1. Sn$_{4}$GaPd$_{3}$Sr$_{2}$ (P-4m2, tetragonal): r²SCAN plasma energy ħω_p 4.77 eV, rms Fermi velocity ⟨v_F²⟩^(1/2) 7.16 ×10⁵ m/s, ρ·λ 15.9 ×10⁻¹⁶ Ω m², smallest intraband plasma frequency 3.28 eV, largest intraband plasma frequency 5.36 eV, product of bulk resistivity and mean free path (ρ$_{0λ}$) along the optimal axis 12.8 ×10⁻¹⁶ Ω m²
2. Zn$_{4}$TaZr (F-43m, cubic): r²SCAN plasma energy ħω_p 2.85 eV, rms Fermi velocity ⟨v_F²⟩^(1/2) 3.00 ×10⁵ m/s, ρ·λ 20.4 ×10⁻¹⁶ Ω m²
3. Ni2IrZn (Cm): r²SCAN plasma energy ħω_p 3.74 eV, rms Fermi velocity ⟨v_F²⟩^(1/2) 2.85 ×10⁵ m/s, ρ·λ 11.4 ×10⁻¹⁶ Ω m², smallest intraband plasma frequency 2.53 eV, largest intraband plasma frequency 4.85 eV, product of bulk resistivity and mean free path (ρ$_{0λ}$) along the optimal axis 7.48 ×10⁻¹⁶ Ω m²
4. VAl12 (Im-3): r²SCAN plasma energy ħω_p 4.09 eV, rms Fermi velocity ⟨v_F²⟩^(1/2) 5.14 ×10⁵ m/s, ρ·λ 16.5 ×10⁻¹⁶ Ω m², spin polarization of the current -8 %